* Cu<sub>3</sub>PSSe<sub>3</sub> in Pmn2<sub>1</sub>: r²SCAN volume per atom 20 Å³/atom
* CoCu<sub>4</sub>Ge in P2<sub>1</sub>/m: r²SCAN volume per atom 12 Å³/atom
* Ga<sub>4</sub>MnRh<sub>3</sub> in I4/mmm: r²SCAN volume per atom 14 Å³/atom
* Ge<sub>2</sub>Ir<sub>3</sub>Yb in Imma: r²SCAN volume per atom 17 Å³/atom
* Fe<sub>8</sub>O<sub>48</sub>SbY<sub>23</sub> in P1: r2SCAN+U volume per atom 13 Å³/atom
* LiSc4Al3 in P4/mmm: r²SCAN volume per atom 20 Å³/atom
* GeScTi in P4/nmm: GGA-PBEsol volume per atom 18 Å³/atom
* Y8Ir in P-3m1: r²SCAN volume per atom 32 Å³/atom